r²SCAN+U+V (U and V by linear response) predicts that Mn5Fe2S8 (Cm) (element: Fe) has a largest magnetic moment on any atom calculated with r2SCAN+U+V of 4.39 Bohr magnetons.
DFT-r2SCAN gives a (111)-oriented Sc12Ni5In surface (Immm) (no spin) a surface energy per unit area of 1.45 J/m².
DFT-r2SCAN gives Mn6GaGe (P-6m2) a magnetization M of 0.72 μB per atom.
DFT-r2SCAN gives YTiNb (Pm) a formation energy from the elements of 0.07 eV/atom.
r²SCAN+rVV10 predicts that AgBi2Te4 (P-3m1) has a ρ_calc of 7.78 g/cm³, an energy above the lowest-energy combination of other phases of 145 meV/atom, an atomization energy per atom of 2.67 eV/atom and a total DOS at the Fermi energy of 0.74 per eV per atom.
r²SCAN+U gives AgCo(SeO3)2 (R3) a formation energy from the elements of -0.80 eV/atom.
DFT-r2SCAN gives LuNbO3 (P63/mcm) a calculated bandgap energy of 0.32 eV.
DFT-PBEsol predicts that CaLaNi6Cu4 (P6/mmm) has a ρ_calc of 7.83 g/cm³ and a total DOS at the Fermi energy of 0.61 per eV per atom.
DFT-r2SCAN gives Sc3Zr2Co4Pd6Al5 (I-4m2) a modulus of elasticity in shear of 58 GPa and a tensile modulus of 152 GPa.
DFT-r2SCAN predicts that FeRuSi (Cmcm) has a bulk modulus K of 218 GPa.
r²SCAN+U gives InTiO3 (P-3) a calculated bandgap energy of 0.67 eV.
r²SCAN+U predicts that HgTiO3 (R-3) has a magnetization M of 0.00 μB per atom.
r²SCAN+DMFT at 600 K with a fixed double counting, paramagnetic gives ScCoPdIn (F-43m) (double counting: fixed, bands: r2scan, kelvin: 600) a DMFT spectral gap in the paramagnetic state of 0.0 eV, a largest screened local moment along one axis from paramagnetic DMFT of 0.80 Bohr magnetons and a largest single-axis instantaneous local moment from dynamical mean-field theory of 1.54 Bohr magnetons.
r²SCAN+rVV10 gives NiGa2Sb3 (P4/mmm) a ρ_calc of 7.22 g/cm³, an energy above the lowest-energy combination of other phases of 326 meV/atom, an atomization energy per atom of 3.13 eV/atom and a total DOS at the Fermi energy of 0.50 per eV per atom.
DFT-HSE06 gives CaZnOTe (P6_3mc) a calculated smallest direct band-gap energy Eg,dir of 2.53 eV.
DFT-HSE06 predicts that FeV(BO3)2 (R-3) has a volume of 8.9 Å3/atom.
DFT-r2SCAN predicts that BaSrCrRuO6 (P6_3mc) has a ρ_calc of 6.19 g/cm³ and an atomization energy per atom of 5.41 eV/atom.
DFT-r2SCAN predicts that Zn3Ti2N4 (Pmc2_1) has a ρ_calc of 5.20 g/cm³, an energy above the lowest-energy combination of other phases of 39 meV/atom, an atomization energy per atom of 4.57 eV/atom and a total DOS at the Fermi energy of 0.04 per eV per atom.
DFT-r2SCAN predicts that LaMn3Au2 (P6/mmm) has a modulus of elasticity in shear of 36 GPa and a tensile modulus of 96 GPa.
r²SCAN+rVV10 predicts that Lu2In3P5 (R3m) has a calculated smallest direct band-gap energy Eg,dir of 0.66 eV.
r²SCAN+U predicts that MgMnScO4 (R3m) has a volume of 11.3 Å3/atom.
G0W0 from r²SCAN predicts that Si2O3F2 (R-3m) has a calculated difference between the direct and fundamental G0W0 band gaps without excitonic effects of 0.00 eV.
r²SCAN+rVV10 predicts that Hg3As4O12Cl2 (P-1) has a volume of 14.9 Å3/atom.
DFT-r2SCAN predicts that La3Mn2C3 (I4/mmm) has a largest atom-resolved magnetic moment of 2.68 Bohr magnetons, a magnetic polarization J of 0.00 T, a magnitude of the spin polarization at the Fermi level of 0.00 % and a FM stabilisation energy against the most favourable competing order of -13 meV per magnetic atom.